First-principles data

gaseous GeH2F2, name: difluorogermane
functional: G0W0@ωB97X-D3(BJ)//ωB97X-D3(BJ)
remark: not checked against measurements
ionization energy of occupied level 8, counted from the highest, degenerate levels grouped: 20.1 eV
ionization energy of occupied level 9, counted from the highest, degenerate levels grouped: 36.5 eV

gaseous GeMe3(SiH3), name: trimethyl(silyl)germane
functional: G0W0@ωB97X-D3(BJ)//ωB97X-D3(BJ)
remark: not checked against measurements
ionization energy of occupied level 8, counted from the highest, degenerate levels grouped: 22.0 eV
ionization energy of occupied level 9, counted from the highest, degenerate levels grouped: 22.9 eV

gaseous Al(nBu)Cl2, name: butyldichloroaluminium
functional: G0W0@ωB97X-D3(BJ)//ωB97X-D3(BJ)
remark: not checked against measurements
ionization energy of occupied level 8, counted from the highest, degenerate levels grouped: 14.0 eV
ionization energy of occupied level 9, counted from the highest, degenerate levels grouped: 15.0 eV
ionization energy of occupied level 10, counted from the highest, degenerate levels grouped: 16.4 eV
ionization energy of occupied level 11, counted from the highest, degenerate levels grouped: 19.3 eV
ionization energy of occupied level 12, counted from the highest, degenerate levels grouped: 21.5 eV
ionization energy of occupied level 13, counted from the highest, degenerate levels grouped: 23.6 eV

gaseous GaMe3(NHMe2), name: (dimethylamine)trimethylgallium
functional: G0W0@ωB97X-D3(BJ)//ωB97X-D3(BJ)
remark: not checked against measurements
ionization energy of occupied level 8, counted from the highest, degenerate levels grouped: 16.8 eV
ionization energy of occupied level 9, counted from the highest, degenerate levels grouped: 17.8 eV
ionization energy of occupied level 10, counted from the highest, degenerate levels grouped: 20.9 eV
ionization energy of occupied level 11, counted from the highest, degenerate levels grouped: 21.4 eV
ionization energy of occupied level 12, counted from the highest, degenerate levels grouped: 21.9 eV
ionization energy of occupied level 13, counted from the highest, degenerate levels grouped: 23.9 eV

gaseous MgEtCl, name: chloro(ethyl)magnesium
functional: G0W0@ωB97X-D3(BJ)//ωB97X-D3(BJ)
remark: not checked against measurements
ionization energy of occupied level 8, counted from the highest, degenerate levels grouped: 19.9 eV
ionization energy of occupied level 9, counted from the highest, degenerate levels grouped: 23.7 eV
ionization energy of occupied level 10, counted from the highest, degenerate levels grouped: 23.8 eV

gaseous Sn(NMe2)2, name: bis(dimethylamido)tin
functional: G0W0@ωB97X-D3(BJ)//ωB97X-D3(BJ)
remark: not checked against measurements
ionization energy of occupied level 8, counted from the highest, degenerate levels grouped: 14.9 eV
ionization energy of occupied level 9, counted from the highest, degenerate levels grouped: 15.3 eV
ionization energy of occupied level 10, counted from the highest, degenerate levels grouped: 16.5 eV
ionization energy of occupied level 11, counted from the highest, degenerate levels grouped: 19.7 eV
ionization energy of occupied level 12, counted from the highest, degenerate levels grouped: 20.1 eV
ionization energy of occupied level 13, counted from the highest, degenerate levels grouped: 22.6 eV

gaseous GaMe2(OH), name: hydroxodimethylgallium
functional: G0W0@ωB97X-D3(BJ)//ωB97X-D3(BJ)
remark: not checked against measurements
ionization energy of occupied level 8, counted from the highest, degenerate levels grouped: 25.8 eV
ionization energy of occupied level 9, counted from the highest, degenerate levels grouped: 30.0 eV

gaseous AlMe3(NMe3), name: trimethyl(trimethylamine)aluminium
functional: G0W0@ωB97X-D3(BJ)//ωB97X-D3(BJ)
remark: not checked against measurements
ionization energy of occupied level 8, counted from the highest, degenerate levels grouped: 16.9 eV
ionization energy of occupied level 9, counted from the highest, degenerate levels grouped: 17.5 eV
ionization energy of occupied level 10, counted from the highest, degenerate levels grouped: 20.9 eV
ionization energy of occupied level 11, counted from the highest, degenerate levels grouped: 21.0 eV
ionization energy of occupied level 12, counted from the highest, degenerate levels grouped: 23.9 eV
ionization energy of occupied level 13, counted from the highest, degenerate levels grouped: 29.9 eV

gaseous Al(iPr)Cl2, name: dichloro(isopropyl)aluminium
functional: G0W0@ωB97X-D3(BJ)//ωB97X-D3(BJ)
remark: not checked against measurements
ionization energy of occupied level 8, counted from the highest, degenerate levels grouped: 14.0 eV
ionization energy of occupied level 9, counted from the highest, degenerate levels grouped: 14.5 eV
ionization energy of occupied level 10, counted from the highest, degenerate levels grouped: 14.7 eV
ionization energy of occupied level 11, counted from the highest, degenerate levels grouped: 15.6 eV
ionization energy of occupied level 12, counted from the highest, degenerate levels grouped: 15.9 eV
ionization energy of occupied level 13, counted from the highest, degenerate levels grouped: 19.5 eV

gaseous AlCl(OH2), name: aquachloroaluminium
functional: G0W0@ωB97X-D3(BJ)//ωB97X-D3(BJ)
remark: not checked against measurements
ionization energy of occupied level 8, counted from the highest, degenerate levels grouped: 24.0 eV
ionization energy of occupied level 9, counted from the highest, degenerate levels grouped: 33.6 eV

gaseous MgCp(OtBu), name: (tert-butoxo)(cyclopentadienyl)magnesium
functional: G0W0@ωB97X-D3(BJ)//ωB97X-D3(BJ)
remark: not checked against measurements
ionization energy of occupied level 8, counted from the highest, degenerate levels grouped: 13.7 eV
ionization energy of occupied level 9, counted from the highest, degenerate levels grouped: 13.9 eV
ionization energy of occupied level 10, counted from the highest, degenerate levels grouped: 14.9 eV
ionization energy of occupied level 11, counted from the highest, degenerate levels grouped: 15.3 eV
ionization energy of occupied level 12, counted from the highest, degenerate levels grouped: 17.7 eV
ionization energy of occupied level 13, counted from the highest, degenerate levels grouped: 17.8 eV

gaseous SnMe3(CH2SiMe3), name: trimethyl(trimethylsilylmethyl)tin
functional: G0W0@ωB97X-D3(BJ)//ωB97X-D3(BJ)
remark: not checked against measurements
ionization energy of occupied level 8, counted from the highest, degenerate levels grouped: 14.4 eV
ionization energy of occupied level 9, counted from the highest, degenerate levels grouped: 14.9 eV
ionization energy of occupied level 10, counted from the highest, degenerate levels grouped: 15.4 eV
ionization energy of occupied level 11, counted from the highest, degenerate levels grouped: 21.2 eV
ionization energy of occupied level 12, counted from the highest, degenerate levels grouped: 21.8 eV
ionization energy of occupied level 13, counted from the highest, degenerate levels grouped: 22.3 eV

gaseous AlEt2Cl, name: chlorodiethylaluminium
functional: G0W0@ωB97X-D3(BJ)//ωB97X-D3(BJ)
remark: not checked against measurements
ionization energy of occupied level 8, counted from the highest, degenerate levels grouped: 14.7 eV
ionization energy of occupied level 9, counted from the highest, degenerate levels grouped: 15.1 eV
ionization energy of occupied level 10, counted from the highest, degenerate levels grouped: 15.2 eV
ionization energy of occupied level 11, counted from the highest, degenerate levels grouped: 20.2 eV
ionization energy of occupied level 12, counted from the highest, degenerate levels grouped: 23.9 eV
ionization energy of occupied level 13, counted from the highest, degenerate levels grouped: 24.5 eV

gaseous Mg(EtCp)(NH2), name: amido(ethylcyclopentadienyl)magnesium
functional: G0W0@ωB97X-D3(BJ)//ωB97X-D3(BJ)
remark: not checked against measurements
ionization energy of occupied level 8, counted from the highest, degenerate levels grouped: 13.6 eV
ionization energy of occupied level 9, counted from the highest, degenerate levels grouped: 13.8 eV
ionization energy of occupied level 10, counted from the highest, degenerate levels grouped: 14.7 eV
ionization energy of occupied level 11, counted from the highest, degenerate levels grouped: 14.8 eV
ionization energy of occupied level 12, counted from the highest, degenerate levels grouped: 15.5 eV
ionization energy of occupied level 13, counted from the highest, degenerate levels grouped: 16.8 eV

gaseous SnCl3(OPh), name: trichloro(phenoxo)tin
functional: G0W0@ωB97X-D3(BJ)//ωB97X-D3(BJ)
remark: not checked against measurements
ionization energy of occupied level 8, counted from the highest, degenerate levels grouped: 12.9 eV
ionization energy of occupied level 9, counted from the highest, degenerate levels grouped: 13.0 eV
ionization energy of occupied level 10, counted from the highest, degenerate levels grouped: 13.9 eV
ionization energy of occupied level 11, counted from the highest, degenerate levels grouped: 14.2 eV
ionization energy of occupied level 12, counted from the highest, degenerate levels grouped: 14.8 eV
ionization energy of occupied level 13, counted from the highest, degenerate levels grouped: 15.9 eV

gaseous SnMe3(GeH3), name: (germyl)trimethyltin
functional: G0W0@ωB97X-D3(BJ)//ωB97X-D3(BJ)
remark: not checked against measurements
ionization energy of occupied level 8, counted from the highest, degenerate levels grouped: 21.9 eV
ionization energy of occupied level 9, counted from the highest, degenerate levels grouped: 22.4 eV